DFT results

compound & symmetry & method & remark & ω_max(Γ) [1/cm] \\
\hline
Co2GeSi & P4/mmm, No. 123 & SevenNet-l3i5 (machine-learned potential) & doubtful: it relaxed to a cell whose proportions differ from the given one's by over 8%; without LO-TO splitting & 325 \\
MoN2Ti & P4/mmm, No. 123 & MACE-MPA-0 (machine-learned potential) & without LO-TO splitting & 424 \\
Li2IrReO6 & R3 & SevenNet-0 (machine-learned potential) & without LO-TO splitting & 731 \\
AlFeIn2O6 & C2/m, No. 12 & MACE-MPA-0 (machine-learned potential) & without LO-TO splitting & 650 \\